First-principles data

r2SCAN+rVV10 run on Co1 Pt2 Zr1 (100) surface (I4/mmm), 3.9 Å film finished: net magnetic moment = 0.37 μB/atom
PBEsol+SOC run on Co1 Pd2 (001) surface (Immm), 16.2 Å film finished: net magnetic moment = 0.90 μB/atom
HSE06 run on Fe4CoGa (P4/mmm) finished: net magnetic moment = 2.19 μB/atom
r2SCAN-L run on Cr5Al6 (Immm) (remark: not the ground state) finished: net magnetic moment = 1.18 μB/atom
rev-vdW-DF2 run on Mg2CoBr6 (P-31m) finished: net magnetic moment = 0.33 μB/atom
WC run on Fe5 Nb1 V4 (110) surface (P4/mmm), 4.0 Å film (remark: doubtful) finished: net magnetic moment = 0.13 μB/atom
HISS run on Gd1 In1 Pd4 (F4̄3m) finished: net magnetic moment = 1.19 μB/atom
PBEsol run on Mn3 Pt1 Rh2 (101̄0) surface (P3̄m1), 3.7 Å film finished: net magnetic moment = 2.17 μB/atom
PBEsol run on Sr3ReO6 (I4/m) finished: net magnetic moment = 0.09 μB/atom
PBEsol run on Fe2 Ge2 Yb1 (I4/mmm) finished: net magnetic moment = 0.45 μB/atom
HSEsol run on Co1 In2 (010) surface (Fddd), 7.0 Å film finished: net magnetic moment = 0.52 μB/atom
LDA (VWN) run on Fe1 Nb1 Ru2 (110) surface (P4/mmm), 4.4 Å film finished: net magnetic moment = 0.80 μB/atom
r2SCAN+rVV10 run on Pt5PdCo4Ni2 (Imm2) finished: net magnetic moment = 1.05 μB/atom
LDA run on Mg6MnGa2 (P-62m), (10-10) surface, 20.8 Å film (remark: not the ground state) finished: net magnetic moment = 0.35 μB/atom
r2SCAN run on Mo1 O6 V2 (100) surface (P4₂/mnm), 7.0 Å film finished: net magnetic moment = 0.37 μB/atom
PBEsol run on L21 FeCo₂Ga (110) surface, 6.0 Å film finished: net magnetic moment = 1.24 μB/atom
OFR2 run on Cs2 F6 Rh1 (P3̄m1) finished: net magnetic moment = 0.11 μB/atom
LDA run on N2 Sb1 U2 (I4/mmm) finished: net magnetic moment = 0.60 μB/atom
r2SCAN run on LiSr2RuO6 (I4/m), (100) surface, 8.2 Å film finished: net magnetic moment = 0.10 μB/atom
PBEsol run on AcCuTeO6 (P312), (11-20) surface, 10.4 Å film finished: net magnetic moment = 0.11 μB/atom
HSE06 run on CePd2Si2 (I4/mmm) finished: net magnetic moment = 0.20 μB/atom
r2SCAN run on Mn2Bi3, (0001) film, about 9 Å thick finished: net magnetic moment = 1.46 μB/atom
PBEsol run on U3Ru2RhSn3 (P-6) finished: net magnetic moment = 0.53 μB/atom
r2SCAN+rVV10 run on Co3 Fe3 Ni1 (110) surface (I4mm), 6.9 Å film finished: net magnetic moment = 2.16 μB/atom